DFT results

| Crystal | Space group | System | Method | Remark | m_e* [m_0] |
|---|---|---|---|---|---|
| triclinic SnGe₅Si₁₀ | P1 | - | AM05 | doubtful | 0.23 |
| hexagonal BiTeCl | P6₃mc | isolated sheet, number of layers: 3 | r²SCAN+D3(BJ) | - | 0.19 |
| trigonal ScInAlN₃ | P3m1 | - | LDA | - | 0.51 |
| tetragonal TiZrO₄ | P4/nbm | - | PBE | - | 3.15 |
| InS | P63/mmc | sheet, 1 layer | LDA | - | 0.22 |
| monoclinic AuGaGeTe₂Se₂ | C2 | - | PBE | doubtful: the gap is so narrow that the bands may be inverted | 0.06 |
| orthorhombic Y₄SeSTe₄ | Imm2 | - | LDA | - | 0.90 |
| molybdomenite (PbSeO₃) | - | isolated sheet, number of layers: 2 | r²SCAN+rVV10 | - | 1.39 |
| Na2TaNbO6 | R3 | - | PBE | - | 0.61 |
| monoclinic YAl₃PN₃ | Cm | - | PBE | - | 0.34 |
| trigonal La₂YAl₃O₉ | P3̄m1 | - | WC | - | 0.51 |
| rhombohedral Zr₂N₂ClBr | R3m | - | LDA | - | 0.87 |